We ran HSE06 on TiMo₂TaS₈ [P6̄m2] and found that its electronic density of states near the Fermi level (within about 0.4 eV) is 0.209 states/eV per atom. We ran HISS on Ni₄AuAgIn₆ [P2/m] and found that its electronic density of states near the Fermi level (within about 0.4 eV) is 0.329 states/eV per atom. We ran BEEF-vdW on Pt substituting for Ag in Ag4Zn [C2/m] (1 in 24) and found that its electronic density of states near the Fermi level (within about 0.4 eV) is 0.274 states/eV per atom. We ran LDA on a neutral H interstitial in Ru [R-3m] (36-atom cell) and found that its electronic density of states near the Fermi level (within about 0.4 eV) is 0.869 states/eV per atom. We ran PBEsol on Mn substituting for Ru (next to 8 Al, 1 Ni and 5 Ru) in TaRu3Ni3Al5 [P4mm] (1 in 12) and found that its electronic density of states near the Fermi level (within about 0.4 eV) is 0.554 states/eV per atom, its spin polarization P close to the Fermi level is -5.66 %, its total spin magnetic moment of the cell is 2.567 μB and its largest on-site spin moment is 2.430 μB. We ran LDA on silicon at the aluminum position (Si_Al) (5-fold site) in Ca₂MgZn₄Al₃ [C222] (sublattice concentration 1/9) and found that its electronic density of states near the Fermi level (within about 0.4 eV) is 0.403 states/eV per atom. When a neutral tantalum vacancy defect (Vac_Ta) in TaNb₂WC₃ [R3m] (28-atom simulation cell) is calculated with LDA, the electronic density of states near the Fermi level (within about 0.4 eV) is 0.456 states/eV per atom. We ran r²SCAN on a neutral iron vacancy defect (Vac_Fe) (13-fold site) in Fe₆Ge₂P [P6̄2m] (27-atom simulation cell) and found that its electronic density of states near the Fermi level (within about 0.4 eV) is 0.505 states/eV per atom, its spin polarization P close to the Fermi level is -51.65 %, its total spin magnetic moment of the cell is 34.27 μB and its largest on-site spin moment is 2.624 μB. When Ag₄Al₃ [I4mm] is calculated with PBEsol, the electronic density of states near the Fermi level (within about 0.4 eV) is 0.334 states/eV per atom. When a neutral cobalt antisite on the aluminum site (Co_Al) (next to 8 Al and 4 Co) in Co₂Al₅ [P6₃/mmc] (28-atom simulation cell) is calculated with PBEsol, the electronic density of states near the Fermi level (within about 0.4 eV) is 0.498 states/eV per atom, the spin polarization P close to the Fermi level is -14.51 %, the total spin magnetic moment of the cell is 1.609 μB and the largest on-site spin moment is 0.972 μB. We ran HSE06 on phosphorus at the arsenic position (P_As) (5-fold site) in HfZrGe₂As₂ [P4mm] (sublattice concentration 1/8) and found that its electronic density of states near the Fermi level (within about 0.4 eV) is 0.256 states/eV per atom. We ran PBEsol on a neutral hafnium vacancy defect (Vac_Hf) in Hf₂TiPt₉ [P4/mmm] (48-atom simulation cell) and found that its electronic density of states near the Fermi level (within about 0.4 eV) is 0.376 states/eV per atom. We ran optPBE-vdW on Nb₂Ir₉Rh [P4/mmm] and found that its electronic density of states near the Fermi level (within about 0.4 eV) is 0.810 states/eV per atom. We ran HSE06 on a neutral S vacancy (next to 2 Sn and 1 Ti) in a sheet of TiSn2TaS8 (36-atom cell) and found that its electronic density of states near the Fermi level (within about 0.4 eV) is 0.094 states/eV per atom. We ran HISS on a neutral silver vacancy defect (Vac_Ag) (site 3 of 3) in Ag₅Al [Cmmm] (36-atom simulation cell) and found that its electronic density of states near the Fermi level (within about 0.4 eV) is 0.250 states/eV per atom. We ran PBEsol on a neutral zirconium antisite on the iron site (Zr_Fe) in HfZrMnFe [F4̄3m] (32-atom simulation cell) and found that its electronic density of states near the Fermi level (within about 0.4 eV) is 0.868 states/eV per atom, its total spin magnetic moment of the cell is 0.000 μB and its largest on-site spin moment is 0.000 μB. We ran rev-vdW-DF2 on Bi substituting for Ir in IrAl3 [P63/mmc] (5.56% Bi) and found that its electronic density of states near the Fermi level (within about 0.4 eV) is 0.245 states/eV per atom. We ran r²SCAN on Mo₂GeSi₃ [P4mm] and found that its electronic density of states near the Fermi level (within about 0.4 eV) is 0.113 states/eV per atom. We ran SOGGA on nickel at the rhodium position (Ni_Rh) in La₆RhCo [R3̄] (sublattice concentration 1/4) and found that its electronic density of states near the Fermi level (within about 0.4 eV) is 1.187 states/eV per atom. When 2H-NbSe₂ is calculated with PBEsol, the electronic density of states near the Fermi level (within about 0.4 eV) is 0.726 states/eV per atom. We ran rev-vdW-DF2 on phosphorus at the arsenic position (P_As) (4-fold site) in LaIrRhAs₂ [Cmme] (sublattice concentration 1/12) and found that its electronic density of states near the Fermi level (within about 0.4 eV) is 0.576 states/eV per atom. When Se substituting for S (site 4 of 4) in TaSn3S8 [P-3m1] (1 in 24) is calculated with BEEF-vdW, the electronic density of states near the Fermi level (within about 0.4 eV) is 0.189 states/eV per atom. When CaCu₄In [F4̄3m] is calculated with LDA, the electronic density of states near the Fermi level (within about 0.4 eV) is 0.420 states/eV per atom. When TaNb7P8 [Cmm2] is calculated with r²SCAN, the electronic density of states near the Fermi level (within about 0.4 eV) is 0.225 states/eV per atom.